Simulation summary

a-InGaZnO₄, O atom (neighbours Ga at 1.79 Å (which has 4 O), Zn at 1.93 Å (4 O), Zn at 1.94 Å (4 O)), non-defective cell, melt-quench realization 8, spectrum broadened by 1 eV, photon energies calibrated using the experimental ZnO peak | r²SCAN with a full core hole (remark: not checked against measurements; a learned potential made the glass) | O K-edge XAS peak cross-section (1st of 2 peaks) 1.02 Mb | X-ray absorption cross-section σ at the 2nd of 2 O K-edge peaks 0.38 Mb
amorphous In-Ga-Zn oxide (In:Ga:Zn = 4:1:1), mean spectrum of 8 random O atoms, defect-free, quenched sample 4, 1 eV broadening, energy scale calibrated to ZnO's measured peak | r²SCAN with a full core hole (remark: not checked against measurements; a learned potential made the glass) | O K-edge XAS peak cross-section (1st of 2 peaks) 0.94 Mb | X-ray absorption cross-section σ at the 2nd of 2 O K-edge peaks 0.86 Mb
a-In₂O₃, mean spectrum of 8 random O atoms, non-defective cell, melt-quench realization 1, spectrum broadened by 1 eV, photon energies calibrated using the experimental ZnO peak | r²SCAN with half a core hole (remark: not checked against measurements; a learned potential made the glass) | O K-edge XAS peak cross-section (1st of 2 peaks) 1.07 Mb | X-ray absorption cross-section σ at the 2nd of 2 O K-edge peaks 0.90 Mb
amorphous InGaZnO_x (In/Ga/Zn molar ratio 5/1/6), O atom (neighbours Zn at 2.01 Å (which has 4 O), In at 2.14 Å (5 O), In at 2.23 Å (5 O), In at 2.32 Å (6 O)), non-defective cell, melt-quench realization 4, spectrum broadened by 1 eV, photon energies calibrated using the experimental ZnO peak | r²SCAN with a full core hole (remark: not checked against measurements; a learned potential made the glass) | O K-edge XAS peak cross-section (1st of 2 peaks) 1.00 Mb | X-ray absorption cross-section σ at the 2nd of 2 O K-edge peaks 1.04 Mb
a-InZnO (In:Zn = 1:3), O atom (neighbours Zn at 1.97 Å (which has 4 O), Zn at 1.99 Å (4 O), Zn at 2.01 Å (5 O), Zn at 2.02 Å (4 O)), non-defective cell, melt-quench realization 3, spectrum broadened by 1 eV, photon energies calibrated using the experimental ZnO peak | r²SCAN with a full core hole (remark: not checked against measurements; a learned potential made the glass) | O K-edge XAS peak cross-section (1st of 4 peaks) 0.90 Mb | X-ray absorption cross-section σ at the 2nd of 4 O K-edge peaks 0.98 Mb | absolute height of the 3rd of 4 oxygen K-edge absorption peaks 0.57 Mb | σ_peak (O K-edge, peak 4 of 4) 0.39 Mb
amorphous In-Ga-Zn oxide (In:Ga:Zn = 3:1:1), O atom (of a hydroxyl; neighbours In at 2.14 Å (which has 4 O), In at 2.25 Å (6 O), In at 2.40 Å (6 O); H at 0.990 Å; 0.99 Å from the defect) at interstitial H (charge +1; as a hydroxyl; nearest metals In at 2.6 Å, In at 2.7 Å, In at 2.8 Å, Ga at 2.8 Å and In at 3.0 Å), 1 eV broadening, energy scale calibrated to ZnO's measured peak | LAK with a full core hole on r²SCAN geometries (remark: not checked against measurements; a learned potential made the glass) | O K-edge XAS peak cross-section (1st of 2 peaks) 0.92 Mb | X-ray absorption cross-section σ at the 2nd of 2 O K-edge peaks 1.52 Mb
amorphous In-Ga-Zn oxide (In:Ga:Zn = 5:1:3), O atom (neighbours Zn at 1.98 Å (which has 4 O), In at 2.08 Å (5 O), In at 2.12 Å (5 O)), defect-free, quenched sample 4, 1 eV broadening, energy scale calibrated to ZnO's measured peak | r²SCAN with a full core hole (remark: not checked against measurements; a learned potential made the glass) | O K-edge XAS peak cross-section (1st of 4 peaks) 0.89 Mb | X-ray absorption cross-section σ at the 2nd of 4 O K-edge peaks 0.82 Mb | absolute height of the 3rd of 4 oxygen K-edge absorption peaks 0.66 Mb | σ_peak (O K-edge, peak 4 of 4) 0.41 Mb
amorphous InGaZnO_x (In/Ga/Zn molar ratio 3/1/2), O atom (of a hydroxyl; neighbours In at 2.21 Å (which has 6 O), In at 2.21 Å (5 O), In at 2.21 Å (6 O); H at 0.999 Å; 1.0 Å from the defect) at interstitial H (charge +1; as a hydroxyl; nearest metals Ga at 2.4 Å, In at 2.6 Å, In at 2.6 Å, Zn at 2.7 Å and In at 2.8 Å), broadened by 1 eV, energy scale aligned to the experimental peak of ZnO | LAK with a full core hole on r²SCAN geometries (remark: not checked against measurements; a learned potential made the glass) | O K-edge XAS peak cross-section (1st of 2 peaks) 0.69 Mb | X-ray absorption cross-section σ at the 2nd of 2 O K-edge peaks 1.63 Mb